Q: What does r2SCAN ΔSCF on r2SCAN+rVV10 geometries give for a C atom (in C12H29N3Ta; bonded to 3 H and C; one of 7 alike) of the adsorbed product of the step O-H* + Ta(NtBu)(NEt2)3 → O-Ta(NtBu)(NEt2)2* + HNEt2 on hydroxyl-covered monoclinic HfO2(-111) with OH densities of 2.3 nm⁻² (terminal) and 2.3 nm⁻² (bridging) (coverage 0.76 per nm²) (remark: not checked against measurements; the product may have lower forms)?
A: The core-level C 1s binding-energy shift (relative to C bonded to 3 H and C in gaseous Ta(NtBu)(NEt2)3, C-C 1.53 Å) is 0.23 eV, the initial-state part of the C 1s shift (relative to C bonded to 3 H and C in gaseous Ta(NtBu)(NEt2)3, C-C 1.53 Å) is 0.90 eV and the final-state (screening) part of the C 1s shift (relative to C bonded to 3 H and C in gaseous Ta(NtBu)(NEt2)3, C-C 1.53 Å) is -0.67 eV.

Task: estimate the HSE06-D3(BJ)//r2SCAN+rVV10 result for the etch step (*O)3SiF + HF(g) + H2O(g) → (*O)2SiF2 + *OH + H2O(g) (HF breaking the Si-O back bond, with H2O as the proton's relay) on α-cristobalite SiO2(101) with a surface NH2 density of 4.9 nm⁻² (1.63 nm² cell) (remark: r2SCAN+rVV10 missed its lab check on barriers; a proton is already shared or passed in the adsorbed state; other bonds change too; the surface is metastable, as it has a lower form).
Answer: activation energy from the adsorbed state 1.47 eV

Task: estimate the HSE06-D3(BJ)//r2SCAN+rVV10 result for the etch step F(g) → F (on the site's neighbour Si), with the surface's Si-Si (the named bond) parted (the first reaction of F• near the Si-Si chain bond of (*Si)(*SiH)SiF2; once the site has reacted with 1 HF) on hydrogen-terminated silicon (110) with one Si-H bond per top-layer atom (1.25 nm² cell) (remark: its k-points omit Γ, so the gap may be too wide).
Answer: calculated pre-reaction bandgap of the thin slab with surface states 2.49 eV, vacuum-referenced highest occupied eigenvalue of the slab prior to the step -5.75 eV, LUMO level of the slab before the etch step (E_vac = 0) -3.26 eV and calculated energy gap E_g of the thin slab with its surface states after reaction, before product desorption 1.29 eV